Computed values

With r2SCAN meta-GGA, we obtain for RuCuZnSn [F-43m] a density of 9.748 g/cm³, a mean distance to the nearest neighbour of 2.682 Å, a lattice constant a of 6.194 Å and a mean distance from the Cu site to its 8 nearest neighbours of 2.682 Å.
Calculations on strontium thioindate (SrIn₂S₄) [I422] with r2SCAN meta-GGA yield a density of 4.021 g/cm³, a mean distance to the nearest neighbour of 2.588 Å, a lattice constant a of 7.531 Å, a lattice constant c of 6.488 Å and a mean distance from the In site to its 4 nearest neighbours of 2.484 Å.
With r2SCAN meta-GGA, we obtain for Ti₂TaRh₃ [P4/mmm] a density of 10.80 g/cm³, a mean distance to the nearest neighbour of 2.680 Å, a lattice constant a of 2.912 Å, a lattice constant c of 10.61 Å and a mean distance from the Ta site to its 12 nearest neighbours of 2.853 Å.
Calculations on CsTlCuAgBr₃Cl [P1] with r2SCAN meta-GGA yield a density of 4.685 g/cm³, a mean distance to the nearest neighbour of 2.589 Å, a lattice constant a of 6.879 Å, a lattice constant b of 6.979 Å, a lattice constant c of 7.097 Å and a mean distance from Cu to its 2 nearest neighbours of 2.178 Å.
With HSE06 hybrid DFT, we obtain for Sc₇AlN₈ [I4/mmm] a density of 4.287 g/cm³, a mean distance to the nearest neighbour of 2.175 Å, a lattice constant a of 4.456 Å, a lattice constant c of 17.70 Å and a mean distance from the Al site to its 6 nearest neighbours of 2.182 Å.
With r2SCAN meta-GGA, we obtain for Rb3ClIBr [Imm2] a density of 3.226 g/cm³, a mean distance to the nearest neighbour of 3.394 Å, a mean distance from Br to its 6 nearest neighbours of 3.492 Å and a mean distance from I to its 6 nearest neighbours of 3.603 Å.
With GGA-PBEsol, we obtain for Mo₃Ni₂ [C2/m] a density of 10.15 g/cm³, a mean distance to the nearest neighbour of 2.523 Å, a lattice constant a of 12.41 Å, a lattice constant b of 4.229 Å, a lattice constant c of 2.577 Å and a β of the conventional cell of 101.4 °.
Calculations on TaMoN₂ [P6̄] with r2SCAN meta-GGA yield a density of 11.38 g/cm³, a mean distance to the nearest neighbour of 2.063 Å, a lattice constant a of 5.178 Å, a lattice constant c of 5.747 Å and a mean distance from the Mo site to its first shell of neighbours of 2.084 Å.
Calculations on MgZn₃Se₂Te₂ [Cm] with HSE06 hybrid DFT yield a density of 4.878 g/cm³, a mean distance to the nearest neighbour of 2.531 Å, a lattice constant a of 15.67 Å, a lattice constant b of 4.238 Å, a lattice constant c of 7.351 Å and a β of the conventional cell of 117.9 °.
Calculations on Mn₃FeNi₂Ge₂ [Fmmm] with r2SCAN meta-GGA yield a density of 8.144 g/cm³, a mean distance to the nearest neighbour of 2.572 Å, a lattice constant a of 7.200 Å, a lattice constant b of 7.347 Å, a lattice constant c of 7.452 Å and a mean distance from Mn to its 12 nearest neighbours of 2.593 Å.
With r2SCAN meta-GGA, we obtain for BaLa₂InN [P4/mmm] a density of 6.152 g/cm³, a mean distance to the nearest neighbour of 2.829 Å, a lattice constant a of 5.158 Å, a lattice constant c of 5.518 Å and a mean distance from the Ba site to its 2 nearest neighbours of 2.759 Å.
With HSE06 hybrid DFT, we obtain for Cs2CdSeS [Ima2] a density of 4.343 g/cm³, a mean distance to the nearest neighbour of 3.021 Å, a lattice constant a of 6.919 Å, a lattice constant b of 7.586 Å, a lattice constant c of 14.26 Å and a mean distance from S to its 2 nearest neighbours of 2.580 Å.